Calculations on Cd substituting for Hg in MgHgZnTe3 (Cm) (1 in 6) with HSE06 hybrid DFT (remark: doubtful: it includes the strain energy of another functional's geometry) yield a substitution energy of -0.6 eV.
With DFT (PBEsol), we obtain for Ge substituting for B in RbBC4N4 (I41/a) (1 in 4) (remark: doubtful: the cell's symmetry or starting geometry may have kept it from a lower structure) a substitution energy of 4.4 eV.